{"compound": "ordered Mg0.5Zn0.5O", "space_group": "P4/mmm", "system": "-1.5% biaxial strain in the (001) plane", "method": "PBEsol", "static dielectric constant": 15.9}
{"compound": "AgAlTe2", "space_group": "I-42d", "system": "+1.5% uniaxial strain along [100]", "method": "LDA", "remark": "doubtful", "static dielectric constant": 10.9}
{"compound": "KH2PO3Te", "space_group": "Cm", "method": "PBEsol", "static dielectric constant": 7.3}
{"compound": "wurtzite SnC", "space_group": "P63mc", "method": "PBE", "remark": "doubtful", "static dielectric constant": 14.0}
{"compound": "Mg2Cd2CaZnSe6", "space_group": "Cm", "method": "r²SCAN", "static dielectric constant": 8.3}
{"compound": "Föppl-structure LiO", "system": "+0.5% uniaxial strain along [11-20]", "method": "PBEsol", "static dielectric constant": 9.1}
{"compound": "Ruddlesden-Popper Ba2PbO4", "space_group": "I4/mmm", "system": "+1.8% shear strain between [001] and [110]", "method": "PBE", "static dielectric constant": 40.4}
{"compound": "CaMgTe2", "space_group": "P3m1", "system": "+3.6% biaxial strain in the (0001) plane, other dimensions held", "method": "PBEsol", "static dielectric constant": 8.1}